Computed values

Task: estimate the SevenNet-0 (machine-learned potential) result for AlB2-type TiB2 [P6/mmm] (-1% biaxial strain in the (11-20) plane).
Answer: E$_{strained}$ − E$_{unstrained}$ 2.393 meV per atom and avg. in-plane stress (+ = tension) -4.522 GPa

Q: What does SevenNet-l3i5 (machine-learned potential) give for Pb$_2$ScSbO$_6$ [Fm$\bar{3}$m] (+4.5% biaxial strain in the (001) plane)?
A: The E$_{strained}$ − E$_{unstrained}$ is 42.74 meV per atom and the avg. in-plane stress (+ = tension) is 10.19 GPa.

Q: What does MACE-MPA-0 (machine-learned potential) give for GaInNSb [P3m1] (+2% biaxial strain in the (0001) plane)?
A: The E$_{strained}$ − E$_{unstrained}$ is 4.872 meV per atom and the avg. in-plane stress (+ = tension) is 1.732 GPa.

Task: estimate the PBE result for Cu$_2$H$_2$OS [Pm] (-1.6% biaxial strain in the (001) plane).
Answer: E$_{strained}$ − E$_{unstrained}$ 1.154 meV per atom and avg. in-plane stress (+ = tension) -0.863 GPa

Task: estimate the r2SCAN result for VZrHf$_2$O$_8$ [Cmmm] (-2.4% biaxial strain in the (001) plane) (remark: doubtful).
Answer: E$_{strained}$ − E$_{unstrained}$ 17.12 meV per atom

Task: estimate the PBE result for CdF$_2$ [P4$_2$/mnm] (+1.2% biaxial strain in the (001) plane).
Answer: E$_{strained}$ − E$_{unstrained}$ 1.105 meV per atom and avg. in-plane stress (+ = tension) 0.967 GPa

Q: What does SevenNet-l3i5 (machine-learned potential) give for MnGeO$_3$ ilmenite (-3.6% uniaxial strain along [0001], other dimensions held)?
A: The E$_{strained}$ − E$_{unstrained}$ is 11.40 meV per atom and the tension-positive uniaxial stress is -9.454 GPa.

Task: estimate the PBE result for rock-salt LaAs (-3.6% biaxial strain in the (001) plane).
Answer: E$_{strained}$ − E$_{unstrained}$ 46.02 meV per atom and avg. in-plane stress (+ = tension) -7.535 GPa

Task: estimate the rigid-ion Morse (force field) result for MgZn3O4 [Cm] (-1% uniaxial strain along [001]).
Answer: E$_{strained}$ − E$_{unstrained}$ 0.353 meV per atom and tension-positive uniaxial stress -0.961 GPa

Task: estimate the PET-OMat-S (machine-learned potential) result for Al$_2$InSc$_2$N$_5$ [C2/m] (+1% biaxial strain in the (010) plane, other dimensions held).
Answer: E$_{strained}$ − E$_{unstrained}$ 3.028 meV per atom and avg. in-plane stress (+ = tension) 4.460 GPa

Task: estimate the SevenNet-0 (machine-learned potential) result for NbRuO$_4$ [Cmmm] (+2% biaxial strain in the (001) plane, other dimensions held).
Answer: E$_{strained}$ − E$_{unstrained}$ 11.57 meV per atom and avg. in-plane stress (+ = tension) 7.601 GPa

Q: What does SevenNet-0 (machine-learned potential) give for SrHfZn2 [P4/mmm] (-1% uniaxial strain along [001])?
A: The E$_{strained}$ − E$_{unstrained}$ is 0.278 meV per atom and the tension-positive uniaxial stress is -0.378 GPa.